First-principles data

compound & system & functional & remark & result \\
\hline
bare Ru(0001) & reaction Hf(NMe2)4 → C8H23HfN4* + H* (by C-H scission; Hf(NMe2)4 = tetrakis(dimethylamido)hafnium) at a full inhibitor layer of iodoethane (bound by EtI → C2H4* + I* + ½ H2; 2.5 per nm²), 1.57 nm² cell & r2SCAN+rVV10 & not checked against measurements & transition-state energy (relative to the separated reactants) -0.20 eV; activation barrier (from the adsorbed state) 0.80 eV; shift of the transition-state energy by the inhibitor (inhibited less uninhibited surface, each at its best site) 3.37 eV; reaction energy (from the separated reactants to the adsorbed products) -0.44 eV \\
HfSiO4 in the amorphous state & reaction Si-O + H2 → Si-H + H-O of one molecule with one Si-O bond, min. found across such bonds & r2SCAN on r2SCAN+rVV10 geometries & barely checked against measurements; a learned potential made the glass; probably about 0.2 eV too low, to judge by coupled cluster on molecules; the search is unsure in glasses with a metal; the attacked bond doesn't fully break & transition-state energy (relative to the free gas and the empty glass) 1.58 eV \\
BPSG (Si28B6P4O75 model, Si:B:P = 14:3:2) & reaction P=O + HF → P(F)-OH of one molecule with one P=O bond, at one 1.45 Å bond picked as typical, with the attacked P bonded to O at 1.45, O at 1.57, O at 1.57 and O at 1.58 Å, and the double bond's O to P at 1.45 Å, the 2nd of 2 such & r2SCAN+rVV10 & barely checked against measurements; the glass is a bond-switching model; probably about 0.2 eV too low, to judge by coupled cluster on molecules & transition-state energy (relative to the free gas and the empty glass) 0.31 eV; activation barrier (from the molecule's lowest state beside the bond) 1.21 eV \\
amorphous Si3N4 with 4.3 NH2 and 4.3 NH per nm² & reaction N-H* + RuCpEt(CO)2 → N-RuEt(CO)2* + CpH (RuCpEt(CO)2 = dicarbonyl(cyclopentadienyl)(ethyl)ruthenium) at a full inhibitor layer of acetic acid (bound by AcOH + NH2* → C2H3O2* + NH3; 4.3 per nm²), 1.16 nm² cell & ωB97M-V//r2SCAN+rVV10 & not checked against measurements; its edge-sharing tetrahedra may be unusually reactive; one patch of a glass that a learned potential made; the slab has a lower form & transition-state energy (relative to the separated reactants) 2.30 eV; activation barrier (from the adsorbed state) 3.24 eV; shift of the transition-state energy by the inhibitor (inhibited less uninhibited surface, each at its best site) 1.03 eV; reaction energy (from the separated reactants to the adsorbed products) 1.21 eV; reaction energy (from the separated reactants to the separated products) 1.84 eV \\
Si(100) (2×1) reconstructed surface with every dimer atom capped by one H & reaction MoOF4 → MoOF4* (in which the surface's Si-H bond parts), 1.18 nm² supercell & optB88-vdW//r2SCAN+rVV10 & r2SCAN+rVV10 missed its lab check on barriers; a higher saddle may lie on the way; a spin crossing wasn't calculated; its electronic state is in doubt; the path was followed in a higher electronic state & transition-state energy (relative to the separated reactants) 0.72 eV \\
amorphous HfO2 with 6.7 OH/nm² & reaction [C6H5S]* + HfCl4 → Cl* + [C6H5S]HfCl3 at a full inhibitor layer of benzenethiol (bound by PhSH + OH* → C6H5S* + H2O; 4.2 per nm²), less one molecule per cell,, 1.19 nm² supercell & rev-vdW-DF2//r2SCAN+rVV10 & not checked against measurements; from a constrained structure, not a true saddle; one patch of a glass that a learned potential made; the products lie above the transition state & transition-state energy (relative to the separated reactants) -0.59 eV \\
amorphous MoO3 with 4.1 OH per nm² (a model of molybdenum's native oxide) & reaction O-H* + Ru(acac)3 → O-Ru(acac)2* + Hacac (Ru(acac)3 = tris(acetylacetonato)ruthenium), 1.46 nm² cell & optB88-vdW//r2SCAN+rVV10 & r2SCAN+rVV10 missed its lab check on barriers; from a constrained structure, not a true saddle; one patch of a glass that a learned potential made & transition-state energy (relative to the separated reactants) -1.08 eV \\
hydroxylated monoclinic ZrO2(-111), with 4.5 bridging OH per nm² & reaction O-[C6H11]* + Ru(EtCp)2 → O-Ru(EtCp)* + [C6H11]EtCp (Ru(EtCp)2 = bis(ethylcyclopentadienyl)ruthenium) at a full inhibitor layer of 3-hexyne (bound by hexyne + H* → C6H11*; 3.0 per nm²), less one molecule per cell,, 1.33 nm² cell & rev-vdW-DF2//r2SCAN+rVV10 & not checked against measurements; from a constrained structure, not a true saddle; the reference layer relaxed to a lower form & transition-state energy (relative to the separated reactants) 2.65 eV; activation barrier (from the adsorbed state) 3.28 eV \\
amorphous Al2O3 with 7.2 OH per nm² & reaction [C11H19O2]* + Mo(CO)6 → [C11H19O2]Mo(CO)5* + CO at a full inhibitor layer of 2,2,6,6-tetramethyl-3,5-heptanedione (enol) (bound by Hthd + OH* → C11H19O2* + H2O; 1.8 per nm²), 1.11 nm² cell & r2SCAN+rVV10 & not checked against measurements; one patch of a glass that a learned potential made; the slab has a lower form & transition-state energy (relative to the separated reactants) 1.53 eV; activation barrier (from the adsorbed state) 1.93 eV; reaction energy (from the separated reactants to the adsorbed products) 0.95 eV; reaction energy (from the separated reactants to the separated products) 1.13 eV \\
methylated amorphous SiO2 (a model of SiOCH), with 2.8 Si-CH3 and 1.4 OH per nm², carrying the product of O-H* + Ru(tmm)(CO)3 → O-Ru(CO)3(tmm·H)* & reaction Ru(CO)3(tmm·H)* + H2 → RuH(CO)3(tmm·H)* + H* (with that H on an atom that held the fragment), 1.45 nm² supercell & HSE06-D3(BJ)//r2SCAN+rVV10 & not checked against measurements; one patch of a glass that a learned potential made; the precursor's own reaction is doubtful; the reference surface relaxed to a lower form; the slab may have a lower form; the surface rearranged as it relaxed & transition-state energy (relative to the separated reactants) 1.16 eV; reaction energy (from the separated reactants to the adsorbed products) 0.07 eV \\
GeO2 in the amorphous state & reaction Ge-O + H2O → Ge-OH + H-O of one molecule with one Ge-O bond, one site chosen for a low-lying TS, d(Ge–O) = 1.75 Å, ∠Ge–O–Ge = 126°, 4 O on the attacked Ge, 2 Ge on the leaving O & r2SCAN on r2SCAN+rVV10 geometries & barely checked against measurements; a learned potential made the glass; probably about 0.2 eV too low, to judge by coupled cluster on molecules & transition-state energy (relative to the free gas and the empty glass) 0.05 eV; activation barrier (from the molecule's lowest state beside the bond) 0.65 eV \\
amorphous TiO2 with 4.1 OH/nm² & reaction [C5H13O2Si]* + Ru(tmm)(CO)3 → [C5H13O2Si]Ru(tmm)(CO)2* + CO (Ru(tmm)(CO)3 = tricarbonyl(trimethylenemethane)ruthenium) at a full inhibitor layer of trimethoxy(propyl)silane (bound by Si(nPr)(OMe)3 + H* → SiC5H13O2* + CH4O; 2.0 per nm²), 1.46 nm² supercell & optB88-vdW//r2SCAN+rVV10 & not checked against measurements; an unconfirmed saddle; one patch of a glass that a learned potential made & transition-state energy (relative to the separated reactants) 0.75 eV; activation barrier (from the adsorbed state) 1.62 eV \\